DFT results

## Co in Fm-3m, adsorbed atomic N on the (111) surface, unreconstructed, with the B step (close-packed, with a triangular microfacet), on the vicinal (332) surface with terraces 11.3 Å wide, one N per 7.3 Å of step, with N in the terrace's middle, in an fcc hollow, bonded to 3 Co of the terrace
DFT (PBEsol) results
N magnetic moment: 0.1 μ_B

## Si(001)-(2×1):H surface with SB steps of the rebonded type, bare only at the reaction site, reaction Cl* + H* → HCl(g) (recombinative desorption) at the two atoms of the upper terrace's last dimer (Ge-Cl and Ge-H), 4.73 nm² cell
RPBE//r2SCAN+rVV10 results
remark: not checked against measurements
ΔE to the non-interacting products (reaction energy): 1.58 eV

## solution-phase oxidation of the Si-Si linkage of SiF3-SiF3 (a molecular cluster representing silicon) by H2O2 in water, 3 further explicit waters, etchant at 1 mol/L, multistep oxidation
PBE0-D3(BJ)/SMD//B3LYP-D4 results
remark: this method missed its lab check
Gibbs energy of the hydrogen-transfer transition state TS5 referenced to infinitely separated reactants at 25 °C: 10.5 kJ/mol
free-energy difference at 25 °C (fifth intermediate, an adduct, minus separated reactants): 5.2 kJ/mol
ΔG(isolated reactants → adduct IM6) at 25 °C: -9.2 kJ/mol
Gibbs energy of the seventh transition state relative to the separated reactants (2 Si-O bonds form, Si-Si breaks, O-O breaks and H transfer, 25 °C): -4.7 kJ/mol
G(product complex) − G(separated reactants) at 25 °C: -568.6 kJ/mol

## gas-phase dissociation MoCl5(thf)⁺ → MoCl5 + THF⁺, thf: tetrahydrofuran
ωB97M-V//ωB97X-D3(BJ) results
remark: not checked against measurements; far from the other functionals
dissociation energy D_0: 1.32 eV

## bare molybdenum (110) substrate, loss peak (mostly the C-H stretch of CH3 bonded to N; the higher in wavenumber of 2 such) in the infrared difference spectrum (after less before, reacting groups only, field normal to the surface, 20 cm-1 line width) of the step NMe2* + H* → HNMe2 (earlier: HNMe2 dissociates at a bond to H), 1.1 nm² cell
r2SCAN+rVV10 results
remark: such values missed their lab check in r2SCAN+rVV10; the product may have lower forms
harmonic frequency: 2982 cm-1

## reaction CH2CHCHCH2* + O* → CH2CHCHCH* + OH* on the Rh(100) surface
RPBE//rev-vdW-DF2 results
remark: not checked against measurements
energy of reaction with all species adsorbed separately: -0.02 eV

## AlI3 on the Al/Ni-terminated (110) surface of NiAl at an initial PF3 coverage of 3.2 nm⁻², 0.94 nm² cell
rev-vdW-DF2 results
remark: it may split as it lands
net adsorbate charge (Bader partitioning of the electron density): 0.19 e
work-function difference between the surface with and without the adsorbate: -0.01 eV
largest harmonic frequency of the adsorbed species: 378 cm-1

## amorphous InGaZnO_x (In/Ga/Zn molar ratio 3/2/1), O atom (neighbours Ga at 1.82 Å (which has 4 O), Ga at 1.89 Å (4 O), In at 2.08 Å (5 O); 3.35 Å from the defect) at an O vacancy holding one H (charge +1; as H on metal; the missing O was bonded to 1 In and 2 Ga; nearest metals Ga at 1.7 Å, Ga at 2.1 Å, In at 2.5 Å, Ga at 3.0 Å and Zn at 3.6 Å)
HSE06 on r2SCAN geometries results
remark: such values missed their lab check; a learned potential made the glass
electric quadrupole coupling constant C_Q of the O-17 nucleus: 5.49 MHz
electric-field-gradient (EFG) asymmetry η: 0.06

## α-cristobalite SiO2(101) with 4.9 single silanols per nm², Cl atom (in C2H3Cl2HfO2; bonded to Hf; one of 2 alike) of the adsorbed product of the step O-HfCl3* + AcOH → O-HfCl2(OAc)* + HCl (earlier: HfCl4 binds at O-H and loses Cl as HCl), coverage 0.61 per nm²
HSE06 ΔSCF on r2SCAN+rVV10 geometries results
remark: not checked against measurements; the product may have lower forms
Cl 2p3/2 core-electron binding energy shift (ΔCEBE) relative to Cl bound to Hf in an isolated HfCl4 molecule: -1.38 eV

## Ag substituting for Al at the Σ3 (111)[1-10] symmetric tilt grain boundary in CsCl-type IrAl, most stable site, one solute atom per 0.62 nm²
DFT (r2SCAN) results
shortest Ag-Ir distance from the solute: 2.82 Å
shortest Ag-Al distance from the solute: 3.11 Å
QTAIM charge of the Ag solute: 0.13 e
V_Vor(Ag solute): 17.8 Å^3

## wurtzite GaN in P63mc, Mg on Ga's site next to Mn on Ga's site, charge 0, spin 3/2, about Cs symmetry, nucleus: N with 1 Mn at 1.81 Å, 2 Ga at 1.97 to 1.98 Å and 1 Mg at 2.12 Å, 1.81 Å from the atom with the most spin
PBEsol on HSE06 geometries results
isotropic ¹⁴N hfcc: -2.18 MHz
axial part b of the ¹⁴N hyperfine interaction (A∥ = a_iso + 2b): -1.26 MHz
quadrupolar coupling constant CQ for nitrogen-14: 1.16 MHz
spin-up minus spin-down electron count in the atom's Voronoi cell: 0.006 electrons

## borosilicate glass with an atomic ratio B:Si = 4:15 (modeled as Si30B8O72), reaction B-O + HCl → B-Cl + H-O of one molecule with one B-O bond, at one 1.37 Å bond picked for a low transition state, with the attacked B bonded to 3 O, and the leaving O to 1 B and 1 Si at an angle of 130° to the bond, in the product
r2SCAN+rVV10 results
remark: the glass is a bond-switching model; the attacked bond doesn't fully break
attacked-B Bader charge: 2.35 e
q_Bader(leaving O): -1.50 e
net atomic charge of the molecule's Cl from Bader analysis: -0.73 e
net atomic charge of the transferred H from Bader analysis: 0.69 e

## bare bixbyite In2O3(111), reaction In(SCH3)* + CH3SH(g) → In(SCH3)2* + H* (on O) at a top In atom (originally bonded to 5 O), 1.78 nm² cell
RPBE//r2SCAN+rVV10 results
remark: not checked against measurements; a state may be metastable
ΔE of ligand uptake: 0.09 eV

## unfunctionalized AlN(10-10), ordered monolayer of the phosphonic acid C6H2F5O3P (R-PO(OH)2 → RPO3H* + H*, R = pentafluorophenyl, H* on a surface anion), 3.24 molecules per nm², 2 per cell
rev-vdW-DF2 results
remark: this kind of calculation missed its lab check; such changes were mostly too negative; protons moved, so the layer isn't quite the equation's product
coating-induced vacuum level shift without band bending: 2.29 eV

## hydroxylated monoclinic HfO2(001), with 7.6 bridging OH per nm², surface Hf atom (bonded to 6 O, and to O of the adsorbate; 1.1 Å below the adsorbate-free surface's top heavy atom) beside intact adsorbed H2O, coverage 0.95 per nm²
PBEsol ΔSCF on r2SCAN+rVV10 geometries results
remark: its lab check passed, but had no case like this; less sure for a transition metal in a compound
Hf 4f7/2 BE shift from the substrate signal: 0.10 eV

## single gallium atom on the (0001) face of ruthenium
r2SCAN+rVV10 results
remark: this method missed its lab check on metal adatoms
adsorption energy referenced to the isolated gas-phase atom (negative if bound): -3.937 eV